Computed values

At the DFT-r2SCAN level, rock-salt ZrB shows a net moment of 0.00 μB per atom.
According to DFT-r2SCAN, Mg3Pt3Ge2Sb (Imm2) has a net moment of 0.00 μB per atom.
According to DFT-r2SCAN, anticotunnite Li2S has a net moment of 0.00 μB per atom.
At the r2SCAN+rVV10 level, Sc2SbTe (P63/mmc) shows a net moment of 0.00 μB per atom.
At the r2SCAN+rVV10 level, PNCl2 (Cmc21) shows a net moment of 0.00 μB per atom.
At the DFT-r2SCAN level, Li5NiN2 (P2/m) shows a net moment of 0.00 μB per atom.
According to DFT-r2SCAN, KTbTl4Pb2 (P4/mmm) (remark: 4f moments left out) has a net moment of 0.00 μB per atom.
At the DFT-PBEsol level, Ca3SbH(BH4)2 (P21) shows a net moment of 0.00 μB per atom.
According to DFT-HSE06, CdCN2 (R-3m) has a net moment of 0.00 μB per atom.
At the vdW-DF-cx level, As2Te2Se (R-3m) shows a net moment of 0.00 μB per atom.
At the DFT-r2SCAN level, KBC7 (Amm2) shows a net moment of 0.00 μB per atom.
At the DFT-r2SCAN level, Li2LuCu2Si2 (R-3m) shows a net moment of 0.00 μB per atom.
At the HSE06+D3 level, CuGe2P3 (Cmc21) shows a net moment of 0.00 μB per atom.
According to DFT (LDA), Rb2MgSiO4 (I-4) has a net moment of 0.00 μB per atom.
According to r2SCAN+rVV10, Tl2SnCl6 (Fm-3m) has a net moment of 0.00 μB per atom.
According to r2SCAN+rVV10, Lu2PtI2 (R-3m) has a net moment of 0.00 μB per atom.